Computed values

- Sc6CuTe2 [P-62m], neutral Sc vacancy (11-fold site), 27-atom cell, from the pure elements: r2SCAN-L (remark: doubtful: it includes the strain energy of another functional's geometry) defect formation enthalpy ΔH_f 1.5 eV
- CdZn3S2Se2 [Pm], neutral Zn-on-Cd antisite, 32-atom cell, from the pure elements: r²SCAN defect formation enthalpy ΔH_f -0.2 eV
- Ba2Au4AgSi3 [P-4m2], neutral Ba vacancy, 30-atom cell, from the pure elements: HSE (remark: doubtful: it includes the strain energy of another functional's geometry) defect formation enthalpy ΔH_f 3.6 eV
- ScNi2P2 [P-3m1, #164], neutral nickel-site vacancy, 30-atom simulation cell, with respect to the elemental phases: r2SCAN+rVV10 defect formation enthalpy ΔH_f 1.7 eV